Calculated properties

Formula & Space group & System & Method & Remark & Result & experiment \\
\hline
Mn2SnS4 & Cmmm & -1.2% biaxial strain in the (001) plane & DFT-PBEsol & doubtful & DOS within ~0.2 eV of E$_F$ 0.118 states/eV per atom & - \\
PtKRbI$_6$ & F$\bar{4}$3m & +1.5% uniaxial strain along [111] & MACE-MPA-0 (machine-learned potential) & - & energy relative to the unstrained structure 0.372 meV per atom; longitudinal stress in uniaxial tension (+) or compression (−) 0.193 GPa & - \\
RbSn2AsBr2 & P-6m2 & - & DFT-PBEsol & - & C44 19.26 GPa; Poisson's ratio (Voigt–Reuss–Hill average) 0.319; polycrystalline longitudinal sound velocity 3.131 km s⁻¹; polycrystalline shear wave velocity 1.614 km s⁻¹; Debye temperature Θ$_D$ from the average sound velocity 171.0 K & - \\
ZrHfO$_4$ & P$\bar{4}$m2 & +3% shear strain between [001] and [110] & DFT (LDA) & - & calculated minimum direct band gap 4.279 eV & - \\
CrAgS$_2$ & R$\bar{3}$m & - & PET-OMat-S (machine-learned potential) & - & heat of formation -0.52 eV/atom & - \\
Al$_2$GaIn$_2$N$_5$ & R3m & - & mBJ & - & CBM effective mass 0.22 m0 & - \\
Al$_2$Sc$_3$YN$_6$ & P3m1 & P3m1 order with 8% unlike pairs & DFT-PBE & - & energy per atom referenced to the P3m1-ordered phase with 17% unlike pairs 2.196 meV per atom & - \\
Al$_5$As$_4$Sb & I$\bar{4}$m2 & - & DFT-PBEsol & - & average volume per atom 24.1 Å³ per atom & - \\
TiSi2O6 & C2 & -1.5% biaxial strain in the (001) plane & RPBE & - & average volume per atom 14.6 Å³ per atom & - \\
CuAl3 & C2/m & +2.4% uniaxial strain along [100], other dimensions held & DFT-PBEsol & - & avg. NN distance r$_{NN}$ 2.676 Å; distance from copper to the closest atom in its first coordination shell 2.659 Å; longest Cu bond length in the first coordination shell 2.868 Å & - \\
NiAs-type MoN & P63/mmc & +3% uniaxial strain along [1-100], other dimensions held & DFT-PBE & - & DOS within ~0.2 eV of E$_F$ 0.498 states/eV per atom; mean magnitude of the group velocity on the Fermi surface 6.523 10⁵ m/s; energy relative to the unstrained structure 14.57 meV per atom; longitudinal stress in uniaxial tension (+) or compression (−) 15.63 GPa & - \\
Mo$_5$W$_3$N$_8$ & C2/m & - & PET-OMat-S (machine-learned potential) & - & heat of formation -0.41 eV/atom & - \\
PbGeO$_4$ & Cmmm & - & DFT (LDA) & doubtful: it includes the strain energy of another functional's geometry & heat of formation -1.52 eV/atom & - \\
Mg2Cd4S3Se3 & P3m1 & on the lattice of Mg2Zn4S3Se3 & hybrid DFT (HSE06) & - & calculated minimum direct band gap 2.352 eV & - \\
cubic perovskite TiBaO$_3$ & - & -0.8% uniaxial strain along [110] & DFT-PBE & - & softest optical mode frequency at q = 0 (negative if unstable) -254.8 cm^-1 & - \\
Ni$_2$TiCoGe$_4$ & Pm & +3% biaxial strain in the (100) plane, other dimensions held & PBE+SOC & - & DOS within ~0.2 eV of E$_F$ 0.536 states/eV per atom & - \\
wurtzite AlN & - & +2.4% shear strain between [0001] and [1-100] & DFT-PBE & - & softest optical mode frequency at q = 0 (negative if unstable) 236.9 cm^-1; average ε$_∞$ 4.546 & unstrained AlN (P63mc): electronic permittivity 4.6 \\
MgSnO2 & P4mm & - & r²SCAN+D3(BJ) & - & calculated energy gap 1.76 eV & - \\
AlGa4As5 & R3m & - & MACE-MPA-0 (machine-learned potential) & - & bulk modulus B$_0$ 69 GPa & - \\
AgCuCoSn & F-43m & - & MACE-MPA-0 (machine-learned potential) & without LO-TO splitting & highest optical phonon frequency at Γ 178 cm^-1 & - \\
TaTiCrN$_3$ & P$\bar{3}$m1 & - & LAK & - & calculated energy gap 0.00 eV & - \\
Zn$_4$GeSi$_3$As$_8$ & P$\bar{4}$ & - & HSE06@PBE & - & calculated minimum direct band gap 1.651 eV & - \\
SnSi$_6$Ge$_7$ & R3 & - & GFN1-xTB (tight binding) & - & softest optical mode frequency at q = 0 (negative if unstable) 67.00 cm^-1 & - \\
Al$_4$PAs$_2$Sb & R3m & +1% uniaxial strain along [0001], other dimensions held & MACE-MPA-0 (machine-learned potential) & without LO-TO splitting & highest optical phonon frequency at Γ 400 cm^-1 & - \\
Ge2BiSb3Te8 & Cm & - & hybrid DFT (HSE06) & - & calculated energy gap 0.00 eV & - \\
WSi$_3$O$_8$ & Pmm2 & - & DFT-PBE & - & heat of formation -2.22 eV/atom & - \\
ilmenite CdSnO3 & R-3 & +1.5% biaxial strain in the (11-20) plane & DFT-PBEsol & - & CBM effective mass 0.16 m0 & - \\
Ru2PtAg & P3m1 & +1.5% biaxial strain in the (0001) plane & PET-MAD-S 1.6 (machine-learned potential) & - & average volume per atom 15.1 Å³ per atom & - \\
NbTaLiNaO$_6$ & R3 & - & HSE06@PBE & - & calculated energy gap 5.09 eV & - \\
alpha-SnO & P4/nmm & - & SevenNet-0 (machine-learned potential) & doubtful: it includes the strain energy of another functional's geometry & structural energy difference relative to the Cmc21 form -109.2 meV per atom & - \\
h-BN & - & +2.4% biaxial strain in the (0001) plane & rev-vdW-DF2 & - & energy relative to the unstrained structure 32.24 meV per atom; mean in-plane stress (negative in compression) 23.04 GPa & - \\
hexagonal-diamond Ge & P6$_3$/mmc & +2.4% biaxial strain in the (0001) plane & DFT-PBEsol & - & energy relative to the unstrained structure 12.74 meV per atom; mean in-plane stress (negative in compression) 3.623 GPa & - \\